| Crystal | Symmetry | System | Theory | Result |
|---|---|---|---|---|
| tetragonal MoLa2O6 | I41/acd, No. 142 | - | r2SCAN meta-GGA | ρ 5.78 g/cm^3; E_hull (compound itself excluded from the hull) -56 meV per atom; crystal binding energy relative to isolated atoms 6.57 eV/atom |
| Ti5Ru | C2/m | (010) surface | r2SCAN meta-GGA | WF 4.36 eV |
| FeCo3Al2 | P4/mmm | u: 0.1, j: 0.0, double counting: fixed, kelvin: 600, wavelength: 365 | r2SCAN+DMFT at 600 K with U = 0.1 eV, J = 0 eV and a fixed double counting | PM-phase bandgap E_g in the DMFT calculation of optical spectra 0.0 eV; reflectivity at 365 nm (DMFT) 52 %; DMFT absorption coefficient at 365 nm 91.6 per μm; optical spectral weight ratio SW_DMFT/SW_band (0.5 eV cutoff) 100 %; DMFT solar absorptance of a flat metal surface 39 %; DMFT-calculated visible light transmission (VLT) through a 10 nm metal layer 19 % |
| orthorhombic SnAg2Te2S | Cmc21, No. 36 | - | HSE06 hybrid DFT | birefringence at 248 nm from the HSE06 band structure 0.420; refractive index n at 248 nm from the HSE06 band structure 2.51 |
| monoclinic Ru4Mn2BaO11 | C2/c, No. 15 | - | r2SCAN meta-GGA | heat of formation -1.65 eV/atom |
| tetragonal ZnMgS2 | P-4m2, No. 115 | - | r2SCAN, of the electrons alone, at long wavelengths | Δn 0.030; n 2.130 |
| orthorhombic PbHg5 | Pmmn, No. 59 | - | r2SCAN+rVV10 | heat of formation 0.01 eV/atom |
| Sr3AlAs3 | Cmce | - | r2SCAN meta-GGA | G 26 GPa; Young's modulus 66 GPa |
| kesterite-type ZnCu2GeTe4 | - | (112) slab | r2SCAN+rVV10 | specific surface energy 0.53 J/m2 |
| L11 CuNi | R-3m, No. 166 | - | r2SCAN meta-GGA | ρ 9.33 g/cm^3; E_hull (compound itself excluded from the hull) 39 meV per atom; crystal binding energy relative to isolated atoms 4.23 eV/atom; total density of states (TDOS) at E_F 0.58 per eV per atom |
| trigonal Ti6N | P-31m, No. 162 | - | r2SCAN, from the Fermi surface | directionally averaged Drude plasma energy 2.25 eV |
| rhombohedral AlPd3Ca2 | R-3m, No. 166 | (11-23) slab | r2SCAN meta-GGA | specific surface energy 1.11 J/m2 |